Calculated properties

Q: What does vdW-DF-cx give for BaGe2Cl6 (C2/m)?
A: The magnetic moment is 0.0 μ_B/atom.